Simulation summary

harmonic transition-state theory on r2SCAN+rVV10//rev-vdW-DF2 run on surface step N2H4* + Cl* → NH2NH* + HCl* on the (111) face of iridium (remark: the same calculation in rev-vdW-DF2 missed its lab check on barriers; a lower minimum lies just before the saddle) finished: log10 of the forward rate constant in s⁻¹ (200 °C, per site at unit coverages) = 0.6, log10 of the forward rate constant in s⁻¹ (300 °C, per site at unit coverages) = 3.0, log10 of the forward rate constant in s⁻¹ (400 °C, per site at unit coverages) = 4.7
PBEsol (partly with r2SCAN force constants) + T-matrix run on C (Fd-3m), K_C, q = +1, 2 unpaired spins (remark: not checked against measurements; leaves out scattering by the defect's spin or reorientation; from a small supercell, whose images affect the defect strongly; rough, as it relaxed to another structure than r2SCAN's; that move may be an artifact of one k-point; rough, as its distortion may be an artifact of one k-point) finished: resonant phonon-scattering frequency = 6.0 THz
PBEsol ΔSCF on r2SCAN+rVV10 geometries run on hydroxylated monoclinic HfO2(-111), with 2.3 terminal OH and 2.3 bridging OH per nm², surface Hf atom (bonded to 6 O, and to O of the adsorbate; 1.8 Å below the adsorbate-free surface's top heavy atom) beside intact adsorbed CO2, coverage 0.76 per nm² (remark: its lab check passed, but had no case like this; its calibration, in a metal, may not carry over; at best metastable, as a reacted form is lower; less sure for a transition metal in a compound) finished: core-level Hf 4f7/2 binding energy (from the vacuum level of the adsorbate-free surface, calibrated to one measured line) = 21.17 eV
HSE06 on r2SCAN geometries run on amorphous Ga-Zn oxide (Ga:Zn = 1:1), O atom (bonded to 1 Ga and 3 Zn; 2.85 Å from the defect) at interstitial H (charge -1; as a hydroxyl; nearest metals Ga at 2.3 Å, Zn at 2.5 Å, Zn at 2.8 Å, Zn at 2.9 Å and Zn at 3.0 Å) (remark: such values missed their lab check; a learned potential made the glass; metals trap two of the electrons, and in HSE06 such forms are almost never as stable as charge +1; includes a lasting rearrangement of the glass) finished: quadrupole coupling C_Q of ¹⁷O = -3.51 MHz
LDA run on rutile TiO2 with 1 Sc for Ti and 1 interstitial H in 8 formula units, lowest arrangement found, stress-free, space group P1, the ideal rutile cell's axes a ≤ b, single domain at 0 K and fixed strain (remark: the same calculation in r2SCAN+rVV10 missed its lab check; undoped rutile TiO2 comes out much too soft) finished: permittivity between fields of ±1 MV/cm (along c) = 90.5, polarization induced by 1 MV/cm (along c, in the stiffer sense) = 7.89 μC/cm², energy density stored at 1 MV/cm (along c, in the stiffer sense) = 3.91 J/cm³, polarization induced by 1 MV/cm (along c, in the softer sense) = 7.96 μC/cm², energy density stored at 1 MV/cm (along c, in the softer sense) = 3.97 J/cm³
r2SCAN-D4//ωB97X-D3(BJ) run on gaseous OsCl3, name: osmium trichloride (remark: not checked against measurements) finished: vertical ionization energy = 9.10 eV, adiabatic ionization energy = 8.57 eV, vertical electron affinity = 2.42 eV, adiabatic electron affinity = 2.68 eV
PBEsol run on rutile cell of 8 TiO2 formula units in which zirconium replaces 1 of the titanium atoms, (101)-oriented film fully strained on RuO2, P-1 symmetry, axes of the ideal rutile cell (remark: the same calculation in PBEsol on the r2SCAN+rVV10 structure missed its lab check; for one orientation of the dopants) finished: optical permittivity along a = 7.10, optical permittivity along b = 6.84, optical permittivity along c = 8.11
RPBE//r2SCAN+rVV10 run on 2×1-reconstructed Si(001), otherwise H-terminated, reaction SiCl2(g) → SiCl2* (addition to dangling bonds; the Si atom bridges the two sites) at the two atoms of one dimer (bare Ge and bare Ge), in-plane supercell area 2.36 nm² (remark: not checked against measurements; one of the step's bonds has already formed) finished: adsorption energy before reaction (negative if bound) = -0.43 eV
PBEsol ΔSCF on r2SCAN+rVV10 geometries run on gaseous titanium tetraiodide (TiI4), I atom (bonded to Ti; one of 4 alike), gas phase, single molecule finished: core-level I 3d5/2 binding energy (from the vacuum level, calibrated to one measured line) = 626.17 eV, core-level I 3d5/2 binding-energy shift (relative to I bonded to H in gaseous HI) = -1.39 eV
r2SCAN+rVV10 run on hydroxylated α-Al2O3(0001) (15.3 bridging OH/nm²), band of the O-Si stretch of SiH3 bonded to O (mixed with the antisymmetric deformation of SiH3 bonded to O; skeletal bend at Al bonded to six O; one mode per cell) at the reacting site after the step O-H* + SiH3(NSi2H6) → O-SiH3* + disilazane, 1.4 nm² per periodic cell (remark: such values missed their lab check in r2SCAN+rVV10; the product may have lower forms) finished: harmonic wavenumber = 956 cm-1, harmonic wavenumber with D in place of H = 955 cm-1
RPBE run on B at the coincidence interface of Ir(111) with bcc Ta(110), interfacial solute density of one atom per 0.77 nm², 6:5 surface cells in coincidence at 19.5°, tantalum layer strained by 0.8% and -1.3% (remark: not checked against measurements; an idealized interface, with no sites tried inside the Ta) finished: segregation energy from an interstitial site in bulk Ir (negative if bound) (most stable site) = -0.56 eV
r2SCAN-D4//ωB97X-D3(BJ) run on gas-phase dissociation AlH(iBu) → AlH + iBu (remark: not checked against measurements) finished: bond dissociation energy at 0 K = 1.92 eV
HSE06 run on bixbyite In2O3, Mg_In-V_O, lowest formation energy configuration for each q (remark: not checked against measurements) finished: relaxation volume (charge +2, Fermi level at the valence band top) = -1.0 Å³, relaxation volume (charge +2, Fermi level at the conduction band bottom) = 10.9 Å³
r2SCAN with spin–orbit coupling run on Y2Rh3Ge (R-3m), r²SCAN geometry finished: product ρλ of resistivity and mean free path (constant mean free path, along a) = 20.3 ×10⁻¹⁶ Ω m², product ρλ of resistivity and mean free path (constant mean free path, along c) = 8.17 ×10⁻¹⁶ Ω m², product ρλ of resistivity and mean free path (constant mean free path, from the conductivity's mean over directions) = 13.6 ×10⁻¹⁶ Ω m²
ωB97M-V//ωB97X-D3(BJ) run on SiCl + F⁺ dissociation channel of isolated SiFCl⁺ (remark: not checked against measurements) finished: dissociation energy at 0 K = 13.71 eV
r²SCAN run on InGaZnO4 (amorphous), Zn atom (bonded to 5 O at 1.95 to 2.18 Å), sample 4, generated by quenching, no defect introduced (remark: such values missed their lab check; a learned potential made the glass) finished: quadrupole coupling C_Q of ⁶⁷Zn = -16.2 MHz, field-gradient asymmetry η = 0.64
r²SCAN run on 4H-SiC (P6_3mc), P_Si-C_i, 4H polytype, charge +1, Cs symmetry, local vibrational mode: the highest of 4, mainly a stretch of C-C (remark: the ground state's spin is unsure) finished: share of the mode's kinetic energy (on a C 1.36 Å from the defect's C) = 0.53, share of the mode's kinetic energy (on the defect's C) = 0.46, angle of the motion from the c axis (for the defect's C) = 51 degrees
HSE06 run on hexagonal La2O3 (P-3m1), H_i-O_i, lowest formation energy configuration for each q (remark: not checked against measurements) finished: relaxation volume (charge -1, Fermi level at the valence band top) = 25.3 Å³, relaxation volume (charge -1, Fermi level at the conduction band bottom) = 24.5 Å³, slope of the formation energy with tensile biaxial strain in the (001) plane (charge -1, Fermi level at the valence band top) = -126 meV/%, slope of the formation energy with tensile strain under uniaxial stress along [100] (charge -1, Fermi level at the valence band top, minimum over orientations) = -46 meV/%, slope of the formation energy with tensile strain under uniaxial stress along [100] (charge -1, Fermi level at the valence band top, maximum over orientations) = 29 meV/%
r²SCAN run on YSi (Cmcm), V_Y (remark: not checked against measurements; a lower path may exist) finished: migration volume (along b) = 12.5 Å³, Vineyard attempt frequency (along b) = 11 THz, magnitude of the saddle's imaginary frequency (along b) = 3.2 THz
rev-vdW-DF2//r2SCAN+rVV10 run on chlorine-passivated silicon (111) surface, reaction SiH4(g) + Cl* → H* + SiH3Cl(g) (exchange with a surface group; the two bonds swap partners) at a surface Si atom, in-plane supercell area 1.15 nm² (remark: not checked against measurements) finished: adsorption energy before reaction (negative if bound) = -0.14 eV, reaction energy (from the separated reactants to the separated products) = -0.02 eV, reaction energy (from the separated reactants to the adsorbed products, before desorption) = -0.25 eV, desorption energy of the gaseous product = 0.23 eV
r2SCAN+rVV10//rev-vdW-DF2 run on the reaction Ru(EtCp)2* → Ru(EtCp)* + (EtCp)* on Ru(0001) precovered with 0.6 (EtCp) per nm², 1.59 nm² cell (remark: the same calculation in rev-vdW-DF2 missed its lab check on clean surfaces' barriers; the clean surface's value is doubtful; DFT didn't follow the whole path) finished: energy of the transition state less that on the clean surface, both relative to the gas = -0.08 eV
r2SCAN+rVV10 run on free-standing 2H-MoS2 monolayer containing Y_Mo beside V_S (remark: a lower bound, as the guest's own compounds aren't counted; not checked against measurements) finished: formation energy when neutral (Mo-rich, with Y from hcp Y) = 1.76 eV, formation energy when neutral (S-rich, with Y from hcp Y) = 0.37 eV
ωB97M-V/C-PCM//B3LYP-D4 run on aqueous oxidation of the Si-H bond of Si(OSiH3)3-H (a cluster model of silicon's native oxide) by H2O2 with HF, multi-step oxidation pathway, 3 extra explicit waters, 1 mol L⁻¹ pre-associated etchant (remark: this method missed its lab check; in ωB97M-V/SMD it lies below a neighboring minimum, so is no barrier from that side) finished: Gibbs energy of the first transition state relative to the separated reactants (Si-O forms and H transfer, 25 °C) = 85.3 kJ/mol
scalar-relativistic ωB97M-V run on Ge + Mo system (two neutral atoms in free space), state: lowest found, energy reference: free atoms (remark: not checked against measurements) finished: interaction energy (0.7 Å apart) = 620.4 eV, interaction energy (0.8 Å apart) = 373.1 eV, interaction energy (0.9 Å apart) = 234.7 eV, interaction energy (1 Å apart) = 150.6 eV, interaction energy (1.1 Å apart) = 97.28 eV, interaction energy (1.2 Å apart) = 63.20 eV
optB88-vdW//rev-vdW-DF2 run on MoOCl2 adsorbed on the Mo(111) surface (remark: the same calculation in rev-vdW-DF2 missed its lab check) finished: adsorption energy (negative if bound) = -6.46 eV, formation energy (against Mo(s), HCl(g), H2O(g) and H2(g)) = -5.69 eV
r²SCAN run on ZrO2 in the tetragonal P42/nmc phase, lattice-matched to the polar phase's (101) plane under -2% biaxial strain, in its own preferred orientation by energy (remark: the same calculation in r2SCAN+rVV10 missed its lab check) finished: mean static permittivity (at fixed strain) = 42.2, static permittivity normal to the film (at fixed strain, with its fourfold axis at about 45° to the film's normal) = 42.2, lowest principal static permittivity (at fixed strain) = 17.7, middle principal static permittivity (at fixed strain) = 48.2, highest principal static permittivity (at fixed strain) = 60.7
PBEsol run on In/Mo co-substituted rutile TiO2 (2 In and 1 Mo per 8 f.u., each replacing one Ti), lowest-energy configuration found, zero stress, space group Imm2 (remark: not checked against measurements) finished: lowest zone-center optical phonon (24-atom cell, no LO-TO splitting) = 68 cm-1, highest zone-center optical phonon (24-atom cell, no LO-TO splitting) = 865 cm-1
rev-vdW-DF2 run on CH3C(CH)OH* → CH3C(CH)O* + H* on Al/Rh-terminated RhAl(110) finished: O-H distance in the transition state (breaking bond) = 1.21 Å, magnitude of the transition state's imaginary frequency (rigid slab) = 1039 cm-1, net Bader charge on the adsorbate in the transition state = -0.79 e, zero-point correction to the forward barrier = -0.16 eV
ωB97M-V//ωB97X-D3(BJ) run on gas-phase dissociation PH2Et⁺ → PH2 + C2H5⁺ (remark: not checked against measurements) finished: dissociation energy at 0 K = 2.14 eV
DD-RSH-CAM run on ZrSiO4 (I4_1/amd), Br_O finished: distance from the Br atom to its nearest neighbour, Si (charge +1) = 2.16 Å, displacement of the Br atom from the lattice site (charge +1) = 0.35 Å, distance from the Br atom to its nearest neighbour, Zr (charge -1) = 2.47 Å, displacement of the Br atom from the lattice site (charge -1) = 0.30 Å
detailed balance with unit sticking on rev-vdW-DF2 run on CH2CCH2 adsorbed on Si-terminated MnP-type RhSi(011) (axes b < a < c) (remark: this method missed its lab check on binding energies) finished: log10 of the desorption rate constant in s⁻¹ (200 °C) = -0.6, log10 of the desorption rate constant in s⁻¹ (300 °C) = 2.6, log10 of the desorption rate constant in s⁻¹ (400 °C) = 4.9
HSE06 run on rutile SnO2, V_Sn, charge -3, spin 1/2, about C1 symmetry, nucleus: Sn with 6 O at 2.01 to 2.08 Å, 2.06 Å from the atom with the most spin (remark: the isotropic part lacks core polarization) finished: principal ¹¹⁹Sn hyperfine value (smallest in size) = 233 MHz, principal ¹¹⁹Sn hyperfine value (middle in size) = 241 MHz, principal ¹¹⁹Sn hyperfine value (largest in size) = 253 MHz